First-principles data

According to PBEsol, Al2AsSb in P-4m2 (+1% (001) biaxial strain) has a volume of 26 Å³ per atom.